Calculated properties

Formula & Symmetry & System & Functional & Remark & Result \\
\hline
elementary step CHCCHC* → 2CHC* on the Ru(0001) surface & - & - & harmonic transition-state theory on rev-vdW-DF2 & this method missed its lab check on barriers & lg(k_fwd/s⁻¹) at 200 °C 1.1; lg(k_fwd/s⁻¹) at 300 °C 3.3; lg(k_fwd/s⁻¹) at 400 °C 4.8; base-10 logarithm of the per-site reverse rate constant in s⁻¹ at 300 °C and unit coverages 2.1 \\
FE Hf₀.₅Zr₀.₅O₂(111) (Pca2_1) between (111)-oriented iridium plates with no voltage across them & - & monodomain ordered-alloy ferroelectric 6 cation layers thick, fcc Ir constrained to its in-plane lattice, abrupt interfaces, polarization with respect to Fm-3m fluorite & RPBE on r2SCAN+rVV10 geometries & not checked against measurements & out-of-plane E-field in the film (negative if depolarizing) 0.9 MV/cm \\
gaseous NbBr5 & - & name: niobium pentabromide & PBE0-D3(BJ)//ωB97X-D3(BJ) & not checked against measurements & ionization energy without geometry relaxation 9.71 eV; adiabatic ionisation potential (AIP) for forming the rearranged cation 9.07 eV; vertical electron affinity 3.03 eV; adiabatic electron affinity EA_ad 3.30 eV; vertical detachment energy (VDE) of the anion 3.40 eV \\
gas-phase reaction Rh(EtCp)(chd) → Rh(cyclo[CH2CHCHCHCHCH])(EtCp) + H & - & chd: 1,3-cyclohexadiene & rev-vdW-DF2//PBE0-D3(BJ) & not checked against measurements & 298 K enthalpy of reaction 338.2 kJ mol⁻¹ \\
gas-phase reaction AlCl₃ + HCOOH → Al(HCOO)Cl₂ + HCl & - & - & ωB97X-D3(BJ) & - & activation entropy at 298 K and 1 bar relative to the separated reactants on the singlet surface -154.5 J/(mol K); zero-point vibrational energy contribution to the enthalpy of activation from separated reactants along the singlet path -5.3 kJ mol⁻¹ \\
(100) HfF₄ surface & - & reaction Hf* + 4 F* + THF(g) → Hf vacancy + HfF4(THF)(g) at a top Hf atom (originally bonded to 6 F), 1.52 nm² supercell & r2SCAN+rVV10 & not checked against measurements & net reaction energy per atom removed 2.54 eV \\
disordered RuO₂/Ru(0001) with 3.8 OH nm⁻², a stand-in for ruthenium's native oxide & - & inhibitor layer of acetic acid (bound by AcOH + OH* → C2H3O2* + H2O), surface cell area 1.57 nm² & RPBE//r2SCAN+rVV10 & r2SCAN+rVV10 missed its lab check on layers' densities and losses; its electronic state is in doubt; one patch of a glass that a learned potential made; sensitive to the site & saturation coverage θ_sat (filled until no sites remain or further molecules gain over 1.6 eV less than the first) 3.8 molecules per nm² \\
SiCO glass without hydrogen (carbon content 9 at.%, represented by Si₄₂C₁₀O₆₄) & - & one Kr atom, bottleneck of one cell, ring = 6 Si + 1 C + 5 O, d(bottleneck center–nearest atom) = 1.8 Å in the unperturbed host, guest–host d_min = 2.51 Å for Kr···O & r2SCAN+rVV10 & not checked against measurements; the glass is a bond-switching model & permeation activation energy EP (maximum along the most favorable pathway through the glass, measured from the free gas) 4.13 eV; diffusion activation energy ED (maximum along the most favourable pathway through the glass, measured from the most stable site) 4.48 eV; ZPE correction to the permeation barrier 0.03 eV \\
O interstitial in 4:1:1 (In:Ga:Zn) amorphous In-Ga-Zn oxide & - & at a site where it rests at charge 0 as a peroxide ion, with O bonded to In at 2.32 Å, In at 2.35 Å, Zn at 2.49 Å, and O bonded to In at 2.24 Å, In at 2.27 Å, In at 2.62 Å, Fermi level at the conduction band minimum, against ½O2 & HSE06 & a learned potential made the glass; not checked against measurements, and a related check on crystals missed; one site in one model; includes a lasting rearrangement of the glass & charged-state formation energy (q = 0) 0.51 eV; charged-state formation energy (q = -2) -0.64 eV \\
parallel bilayer of HfS2 on H-MoTe2 in AbA AbC stacking & - & stacking listed bottom to top, anions in uppercase, layers strained to a common in-plane lattice constant & r2SCAN+rVV10 & not checked against measurements; rough, as the gap is nearly or fully closed & relative energy vs. AbA BcA stacking 78.01 meV per unit cell; interlayer distance between facing atomic planes 3.851 Å; potential step (top vacuum minus bottom vacuum) -233.7 mV \\
asymmetric 61.9° grain boundary (1 -5 5)/(-7 -1 1) (Σ17) in CsCl-type NiAl & - & - & PBEsol + Landauer transport & the same calculation in r2SCAN missed its lab check on pure metals' clean boundaries & area-normalized resistance 0.721 fΩ m²; average reflection probability R for electrons incident from the (1 5̄ 5) grain 43.6 %; average reflection probability R for electrons incident from the (7̄ 1̄ 1) grain 41.0 %; area-normalized Landauer conductance 0.5864 ×10¹⁵ S/m² \\
otherwise hydrogen-covered silicon (001)-(2×1) surface & - & reaction SiH4(g) → SiH3* + H* (dissociative adsorption) at the two atoms of one dimer (bare Ge and bare Ge), 2.36 nm² supercell & transition-state theory on RPBE//r2SCAN+rVV10 & r2SCAN+rVV10 missed its lab check on barriers & log₁₀ of the rate of crossing the barrier from the gas, per free site, in s⁻¹, at p = 1 Torr and T = 400 °C -2.4; log₁₀ of the rate of crossing the barrier from the gas, per free site, in s⁻¹, at p = 1 Torr and T = 600 °C -1.0; log₁₀ of the rate of crossing the barrier from the gas, per free site, in s⁻¹, at p = 1 Torr and T = 800 °C -0.2; log₁₀ of the rate of crossing the barrier from the gas, per free site, in s⁻¹, at p = 1 Torr and T = 1000 °C 0.5 \\
a (100) superlattice of rutile TiO2 and SnO2 & - & 3 and 3 cation planes in turn, stress-free, space group P2, the ideal rutile cell's axes, single domain at 0 K and fixed strain & r2SCAN+rVV10 with PBEsol's Born charges and ε∞ & this method missed its lab check; the cell is polar, so this may be a frozen ferroelectric's response; undoped rutile TiO2 comes out much too soft & mean static dielectric constant ε0 35.1; out-of-plane εs 20.9; εs along a 20.9; static permittivity in the b direction 38.3; static permittivity parallel to the c axis 46.2 \\
AlCl₃ on unpassivated GaN(101̄0) & - & molecularly adsorbed at 1.01 per nm² & rev-vdW-DF2//r2SCAN+rVV10 & not checked against measurements; counts from the monomer, though the vapour can be largely dimers; at best metastable, as a reacted form is lower in r2SCAN+rVV10 & ΔE_ads (negative means binding) -3.12 eV \\
amorphous InGaZnO4 of low density (4.75 g/cm³) & - & Ga atom (bonded to 4 O at 1.81 to 1.90 Å), defect-free, quenched sample 5 & HSE06 on r2SCAN geometries & such values missed their lab check; a learned potential made the glass & ⁷¹Ga quadrupole coupling C_Q (eQV_zz/h) 19.4 MHz \\
aqueous Si–N cleavage of the SiF₃-N(SiH₃)₂ cluster model of SiN_x with water as the reactant and NH₃ as the promoter & - & 3 extra explicit H2O, [etchant] = 1 M, associative pathway & ωB97M-V/C-PCM//B3LYP-D4 & this method missed its lab check; no saddle was found, so a constrained structure stands in for it & relative Gibbs energy of TS1 (Si-O formation, 25 °C, separated reactants taken as zero) 37.3 kJ mol⁻¹ \\
thermal Ir ALD on Ir(111) using (MeCp)Ir(CHD) followed by H₂O & - & doses: 10 Pa for 2 s then 100 Pa for 10 s, with 5 s purges, chd: 1,3-cyclohexadiene & a mean-field microkinetic model on optB88-vdW//rev-vdW-DF2 (worse than guessing on published processes) & this model missed its lab check; the model has no sink for the precursor's carbon, so any that stays limits growth; no growth of Ir, with solid C favoured; that may be false, as this functional puts deposition too far uphill & net Ir growth per cycle at 200 °C 0.00 atoms/nm²; net Ir growth per cycle at 300 °C 0.053 atoms/nm² \\
amorphous SiO2 with 4.1 OH per nm² & - & reaction O-H* + MoO2Br2 → O-MoO2Br* + HBr at a full inhibitor layer of (dimethylamino)trimethylsilane (bound by SiMe3(NMe2) + H* → SiC3H9* + C2H7N; 2.8 per nm²), 1.45 nm² cell, gas at 10 Pa & transition-state theory on optB88-vdW//r2SCAN+rVV10 & not checked against measurements; one patch of a glass that a learned potential made; the slab has a lower form; with estimated vibrations & log10(net TOF / s⁻¹) at 250 °C, without competing reactions -9.0; log10(net TOF / s⁻¹) at 400 °C, without competing reactions -7.3; log10(net TOF / s⁻¹) at 550 °C, without competing reactions -6.2 \\
a shorted capacitor of polar (Pca21) Hf0.5Zr0.5O2 (001) between CoAl(110) electrodes & - & 8 cation planes thick, ordered alloy, CsCl-type CoAl strained to fit the film, abrupt single-domain model, polarization counted from cubic fluorite, at the interface that the polarization points away from & r2SCAN+rVV10 & not checked against measurements; the electrode is strained by up to 6.9% & out-of-plane separation Δz between the film's outermost cations and the electrode's terminating plane 2.83 Å; electrode rumpling (first atomic layer) 0.84 Å; Q_Bader/A of the electrode's nearer half 4.83 e/nm²; average Bader charge of the film's outermost O atoms -1.46 e; max. height of film O above the film's terminating cation layer 1.43 Å \\
AlAs & F-43m & Ga on Al's site at the antiphase boundary on (110), after sliding sideways from the ideal structure, charge 0 & r2SCAN & - & nearest-neighbor distance of Ga on the site nearest the fault plane 2.473 Å; Ga nearest-neighbour distance far from the fault plane 2.455 Å; V_rel (far from the fault) -0.2 Å^3 \\
In-Ga-O in the amorphous phase (In:Ga at. ratio 1:1) & - & O atom (neighbours Ga at 1.85 Å (which has 4 O), Ga at 1.86 Å (3 O), In at 2.19 Å (5 O); 2.88 Å from the defect) at an O vacancy (charge +1; the missing O was bonded to 3 Ga; nearest metals Ga at 1.8 Å, Ga at 2.0 Å, Ga at 2.5 Å, In at 3.4 Å and Ga at 3.9 Å) & LAK on r2SCAN geometries & a learned potential made the glass; it may ionize in a larger cell; this form is never the stable one in HSE06 & s-like net spin within the atom's PAW radius 0.010 electrons; on-site p spin magnetisation within the PAW radius 0.042 electrons \\
dissociative electron ionisation of isolated Hf(OH)₂ (products: Hf(OH), OH⁺, 2 e⁻) & - & - & r2SCAN-D4//ωB97X-D3(BJ) & not checked against measurements & thermochemical threshold at 0 K 18.35 eV \\
cubic ruthenium aluminide & Pm3̄m & diffusion of interstitial helium, He surrounded by 1 Ru and 2 Al at the rate-determining saddle point for three-dimensional diffusion & r2SCAN & rough, from a coarse k-mesh & Ω_rel 8.2 Å^3 \\
atomic H adsorbed on bare bixbyite Y2O3(111) & - & adsorbate density 0.52 nm^-2 & rev-vdW-DF2//r2SCAN+rVV10 & not checked against measurements & ΔE_ads (negative means binding) -2.05 eV; adsorption energy with respect to 1/2 H₂(g) 0.38 eV \\